compound & system & theory & remark & result \\
\hline
thermal ALD of CuAl2 on Al/Cu-terminated θ-CuAl2(101) from Cu(dmap)2, then Al(CH3)2Cl, then H2 & doses: 10 Pa for 2 s then 100 Pa for 10 s then 100 Pa for 10 s, with 5 s purges, dmap: 1-dimethylamino-2-propoxide & a mean-field microkinetic model on r2SCAN+rVV10//rev-vdW-DF2 (worse than guessing on published processes) & this model missed its lab check; the precursor already loosens a ligand as it lands; the model has no sink for the precursor's carbon, so any that stays limits growth; saturation is unsure, as dense layers rebuild the surface; the cycles deposit an excess of the co-reactant's metal, off the film's composition, with solid Al2O3 favoured; the co-reactant alone keeps depositing its own metal & net Al GPC at 400 °C 240 atoms/nm²; net Cu GPC at 400 °C 0.28 atoms/nm² \\
thermal ALD of NiAl on Al/Ni-terminated NiAl(110) from Ni(iPr-amd)2, then Al(C2H5)3 & doses: 10 Pa for 2 s then 100 Pa for 10 s, with 5 s purges, iPr-amd: N,N'-diisopropylacetamidinate & a mean-field microkinetic model on optB88-vdW//rev-vdW-DF2 (worse than guessing on published processes) & this model missed its lab check; the precursor already loosens a ligand as it lands; the model has no sink for the precursor's carbon, so any that stays limits growth; no growth of NiAl, with solid AlN favoured; that may be false, as this functional puts deposition too far uphill; not yet steady & net Al GPC at 300 °C 0.00 atoms/nm²; net Ni GPC at 300 °C 0.00 atoms/nm²; net Al GPC at 400 °C 0.16 atoms/nm²; net Ni GPC at 400 °C 0.00 atoms/nm² \\